First-principles data

With GGA-PBEsol, we obtain for Au4Al3 (space group Im-3m) an elastic shear modulus of 34 GPa and a Young's modulus E of 93 GPa.

Calculations on GaSbS (space group Pbam) with r2SCAN+rVV10 yield an elastic shear modulus of 14 GPa and a Young's modulus E of 36 GPa.

With r²SCAN, we obtain for CaMg₃Cu₂₀CdZn₁₅ (space group R3m) an elastic shear modulus of 32 GPa and a Young's modulus E of 88 GPa.

Calculations on Hf₂TiPt₃Zn₃ (space group Cmcm) with r²SCAN yield an elastic shear modulus of 58 GPa.

Calculations on Tl₂PtSiS₄ (space group I4/mcm) with r2SCAN+rVV10 yield an elastic shear modulus of 16 GPa and a Young's modulus E of 43 GPa.

With r²SCAN, we obtain for Cu₃Mo₃AsS₃ (space group R-3) an elastic shear modulus of 53 GPa and a Young's modulus E of 138 GPa.

Calculations on AgIn₂AsS₂ (space group Cmc2₁) with r²SCAN yield an elastic shear modulus of 19 GPa and a Young's modulus E of 51 GPa.

With r²SCAN, we obtain for ScIr3B (space group P-6m2) an elastic shear modulus of 51 GPa and a Young's modulus E of 143 GPa.